DFT results

TaAgS3 (Pnma), H interstitial defect (H_i) | the study of a defect (r2SCAN, against HSE06's band edges) | defect's formation energy in mid-gap, under the growth that favours it: 0.70 eV
Be2AsI (I-42d), Li atom occupying a Be lattice site (Li_Be) | the study of a defect (r2SCAN, against HSE06's band edges, with one trapped carrier's self-interaction removed) | defect's formation energy in mid-gap, under the growth that favours it: 1.26 eV